Q: What does r²SCAN give for Cs1 O6 Sb1 Te1 (Imma)?
A: The net moment is 0.00 μB per atom.

Task: estimate the r²SCAN result for C1 Sb1 Ti3 (Cmcm).
Answer: net moment 0.00 μB per atom

Q: What does r²SCAN+U+rVV10, without spin-orbit coupling, at 300 K give for ScCrO3 (Pnma)?
A: The density-of-states mass of the electrons is 3.05 mₑ and the density-of-states mass of the holes is 7.38 mₑ.

Q: What does r²SCANh give for C16 O48 Si1 Ti7 (P-1)?
A: The volume is 11.2 Å³ per atom.

Q: What does the study of adsorption in HSE06 (starting from r²SCAN's structures) give for the (111) surface of NiCu2Zn (P4/mmm)?
A: The adsorption energy of O by HSE06 is 0.99 eV, the adsorption energy of N by HSE06 is 1.42 eV and the adsorption energy of N less that of O by HSE06 is 0.429 eV.

Task: estimate the HSE06 result for Ga11Si36BC36N12 (Cm).
Answer: calculated band gap 3.63 eV

Q: What does r²SCAN+rVV10 give for a Ca1 Cd1 P4 Si2(100) slab (I-4)?
A: The surface energy is 0.95 J/m².

Task: estimate the r²SCANh result for NaBa16Cu15O24 (Cm).
Answer: volume 21.2 Å³ per atom

Task: estimate the r²SCAN+rVV10 result for Ba1 O3 Sc1 (Pm-3m).
Answer: shear modulus 52 GPa and Young's modulus 137 GPa

Q: What does r²SCAN+U+rVV10 give for MgNbOF5·4H2O (P21)?
A: The volume is 9.6 Å³ per atom.

Q: What does r²SCAN give for Ba2 Ge5 Zn3 (Ibam)?
A: The density is 6.25 g/cm³, the energy above competing phases is 50 meV/atom, the cohesive energy is 3.17 eV/atom and the states at Fermi level is 0.28 per eV per atom.

Task: estimate the r²SCAN result for Ge2 Hf2 Zr1 (P4/mbm).
Answer: energy of formation -0.81 eV per atom

Q: What does r²SCAN give for Al2 O1 Y4 (I4/mmm)?
A: The share of the equilibrium shape on {001} is 29.9 %.

Q: What does HSE06 give for Ag1 Cd1 In1 Se3 (Cm)?
A: The calculated least direct gap is 0.74 eV.

Task: estimate the G0W0 from r²SCAN result for Pb3 Se2 Te1 (P-3m1) (against: GaAs).
Answer: calculated band gap by G0W0 0.96 eV

Task: estimate the GGA-PBEsol result for N4 Sc1 Zr5 (C2/m).
Answer: net moment 0.00 μB per atom